Computed values

Crystal & System & Functional & Remark & Quadrupole coupling C_Q of ⁷¹Ga [MHz] & Field-gradient asymmetry η \\
\hline
gallium zinc oxide (amorphous, 5 Ga per 1 Zn) & Ga atom (bonded to 4 O; to 5 O without the defect; 3.86 Å from the defect) at interstitial H (charge -1; as a hydroxyl; nearest metals Ga at 2.4 Å, Ga at 2.5 Å, Ga at 2.8 Å, Ga at 3.0 Å and Ga at 3.2 Å) & r2SCAN & such values missed their lab check; a learned potential made the glass; metals trap two of the electrons; includes a lasting rearrangement of the glass & 37.7 & 0.14 \\
indium gallium oxide (amorphous, 1 In per 5 Ga) & Ga atom (bonded to 4 O; 3.93 Å from the defect) at an O vacancy holding one H (charge +1; as H on metal; the missing O was bonded to 3 Ga; nearest metals Ga at 2.0 Å, Ga at 2.1 Å, Ga at 2.2 Å, In at 3.5 Å and In at 3.7 Å) & r2SCAN & such values missed their lab check; a learned potential made the glass & 15.0 & 0.78 \\